Computed values

compound; symmetry; functional; remark; result
KBrF2; C2/m; GGA-PBEsol; -; volume per atom 23.3 Å³ per atom
CGe13; I-4m2; GGA-PBEsol; without LO-TO splitting; maximum zone-center phonon frequency (no LO-TO splitting) 444 cm-1